Calculated properties

According to r²SCAN+rVV10, the band of the bend of OH bonded to Si (one mode per cell) at the reacting site after the step O-Hf(C5H5)(NMe2)(OH)* + H2O → O-Hf(C5H5)(OH)2* + HNMe2 (earlier: HfCp(NMe2)3 binds at O-H and loses NMe2 as HNMe2, then H2O replaces the grafted group's NMe2 with OH, releasing HNMe2) on α-cristobalite SiO$_{2}$(101) with a single-silanol density of 4.9 nm⁻² (cell area 1.6 nm²) (remark: not checked against measurements; the product may have lower forms) has a per-cell infrared absorption intensity for light polarized normal to the surface of 100 km/mol.